DFT results

reaction Ti(N(CH3)2)3Cp(g) + 2/3 Si3H8(g) → TiSi2(s) + CpH(g) + 3 CH3NCH2(g) + 11/3 H2(g)
functional: optB88-vdW//rev-vdW-DF2
remark: this method missed its lab check, putting depositions too far uphill
electronic reaction energy ΔEr: 4.25 eV
Gibbs free energy of reaction at 200 °C and 1 bar partial pressure of each gas: -0.12 eV
Gibbs free energy of reaction at 300 °C and 1 bar partial pressure of each gas: -0.91 eV
Gibbs free energy of reaction at 400 °C and 1 bar partial pressure of each gas: -1.70 eV

reaction W(C6H6)2(g) + 12 O3(g) → W(s) + C6H6(g) + 6 CO2(g) + 3 H2(g) + 12 O2(g)
functional: optB88-vdW//rev-vdW-DF2
remark: this method missed its lab check, putting depositions too far uphill
electronic reaction energy ΔEr: -42.64 eV
Gibbs free energy of reaction at 200 °C and 1 bar partial pressure of each gas: -48.90 eV
Gibbs free energy of reaction at 300 °C and 1 bar partial pressure of each gas: -50.15 eV
Gibbs free energy of reaction at 400 °C and 1 bar partial pressure of each gas: -51.38 eV

reaction 3 Al(CH3)3(g) + ZrI4(g) → ZrAl3(s) + 5/2 C2H6(g) + 4 CH3I(g)
functional: r²SCAN+rVV10//rev-vdW-DF2
remark: this method missed its lab check, putting depositions too far uphill
electronic reaction energy ΔEr: 1.73 eV
Gibbs free energy of reaction at 200 °C and 1 bar partial pressure of each gas: 1.42 eV
Gibbs free energy of reaction at 300 °C and 1 bar partial pressure of each gas: 1.32 eV
Gibbs free energy of reaction at 400 °C and 1 bar partial pressure of each gas: 1.23 eV

reaction NiCp2(g) + 20 H2O(g) → Ni(s) + 10 CO2(g) + 25 H2(g)
functional: optB88-vdW//rev-vdW-DF2
remark: this method missed its lab check, putting depositions too far uphill
electronic reaction energy ΔEr: 5.85 eV
Gibbs free energy of reaction at 200 °C and 1 bar partial pressure of each gas: -5.30 eV
Gibbs free energy of reaction at 300 °C and 1 bar partial pressure of each gas: -6.72 eV
Gibbs free energy of reaction at 400 °C and 1 bar partial pressure of each gas: -8.22 eV